| formula | space group | system | theory | result | observed |
|---|---|---|---|---|---|
| Ga2Ca3N4 | C2/c, #15 | - | r²SCAN | density 4.27 g/cm³; energy above competing phases -37 meV/atom; cohesive energy 4.38 eV/atom | density = 4.211 g/cm³ (α, monoclinic, X-ray density) |
| NiSnCl6 | P-31c | - | r²SCAN+rVV10 | density 3.41 g/cm³; energy above competing phases -34 meV/atom; cohesive energy 3.23 eV/atom | - |
| PbTiO3 | R-3 | - | r²SCAN+U+rVV10 | density 6.60 g/cm³; energy above competing phases 41 meV/atom | PbTiO3 (perovskite, P4mm): density = 8.014 g/cm³ (from unit-cell volume) |
| Zn3Zr3N | Fd-3m, #227 | - | r²SCAN+rVV10 | density 7.36 g/cm³; energy above competing phases -23 meV/atom; cohesive energy 4.85 eV/atom; states at Fermi level 0.53 per eV per atom | - |
| Li2GeVO5 | P4/nmm, #129 | - | r²SCAN | density 3.78 g/cm³; energy above competing phases 6 meV/atom; cohesive energy 5.19 eV/atom | - |
| orthorhombic beryllium silicon nitride | Pna21, #33 | - | SCAN | density 3.26 g/cm³ | density = 3.24 g/cm³ (298 K, X-ray) |
| Ta2Pd | Fmmm | - | r²SCAN+rVV10 | density 15.63 g/cm³; energy above competing phases 34 meV/atom; cohesive energy 7.22 eV/atom; states at Fermi level 0.73 per eV per atom | - |
| Ag2CdSnSe3S | Cm | - | r²SCAN+rVV10 | density 5.58 g/cm³; energy above competing phases 18 meV/atom; cohesive energy 3.18 eV/atom | - |
| AlGa24Co11 | I4/mmm, #139 | - | r²SCAN | density 7.25 g/cm³; energy above competing phases 53 meV/atom; cohesive energy 3.60 eV/atom; states at Fermi level 0.42 per eV per atom | - |
| Ta32ZnBa7O88 | P312, #149 | - | r²SCAN | density 8.01 g/cm³; energy above competing phases 18 meV/atom; cohesive energy 7.21 eV/atom | - |
| Hg7Cd24GeSe32 | P-43m | no spin | r²SCAN+rVV10 | density 6.07 g/cm³; cohesive energy 2.57 eV/atom | - |
| HgZn2Te3 | Cc | - | r²SCAN+rVV10 | density 6.54 g/cm³; energy above competing phases 4 meV/atom; cohesive energy 2.32 eV/atom | - |
| Ni3CaSb2 | C2/m, #12 | - | r²SCAN | density 7.19 g/cm³; energy above competing phases 19 meV/atom; cohesive energy 3.96 eV/atom; states at Fermi level 0.56 per eV per atom | - |
| GaZn2AgO4 | Pmn21, #31 | - | r²SCAN | density 6.11 g/cm³; energy above competing phases 61 meV/atom; cohesive energy 3.97 eV/atom | - |
| Pt4Fe5 | I4/mmm, #139 | - | r²SCAN | density 14.23 g/cm³; energy above competing phases 17 meV/atom; cohesive energy 5.41 eV/atom; states at Fermi level 0.57 per eV per atom | - |
| InZnAgTe3 | Cm, #8 | - | r²SCAN+rVV10 | density 5.87 g/cm³; energy above competing phases 14 meV/atom; cohesive energy 2.86 eV/atom | - |
| AlCa48Ge7O64 | Fm-3m, #225 | - | r²SCAN | density 3.48 g/cm³; energy above competing phases 78 meV/atom; cohesive energy 5.57 eV/atom; states at Fermi level 0.20 per eV per atom | - |
| ZnCu2GeSe2S2 | C2, #5 | - | r²SCAN | density 5.04 g/cm³; energy above competing phases 10 meV/atom; cohesive energy 3.50 eV/atom | - |
| ZrF4 (zirconium(IV) fluoride) | I4/mmm, #139 | - | r²SCAN+rVV10 | density 4.22 g/cm³; energy above competing phases 140 meV/atom; cohesive energy 5.85 eV/atom | ZrF4 (C2/c): density = 4.5 g/cm³, cohesive energy = 5.85 eV per atom (heats of formation) |
| Sr8Pd23PtO32 | I-4m2 | - | r²SCAN | density 8.01 g/cm³; energy above competing phases 0 meV/atom; cohesive energy 4.51 eV/atom | - |
| Hg (quicksilver) | P6/mmm, #191 | - | r²SCAN | density 12.31 g/cm³; energy above competing phases -4 meV/atom; cohesive energy 0.47 eV/atom; states at Fermi level 0.15 per eV per atom | Hg (solid, R-3m): density = 14.19 g/cm³, cohesive energy = 68 kJ/mol |
| defect chalcopyrite cadmium gallium sulfide | I-4, #82 | - | r²SCAN+rVV10 | density 4.03 g/cm³; energy above competing phases -30 meV/atom; cohesive energy 3.66 eV/atom | density = 4.03 g/cm³ (defect chalcopyrite) |
| Be2Nb5Sb | I4/mcm, #140 | - | r²SCAN+rVV10 | density 7.76 g/cm³; energy above competing phases 3 meV/atom; cohesive energy 5.83 eV/atom; states at Fermi level 0.55 per eV per atom | - |
| CaSr4O5 | R-3m, #166 | - | r²SCAN | density 4.75 g/cm³; energy above competing phases 18 meV/atom; cohesive energy 5.34 eV/atom | - |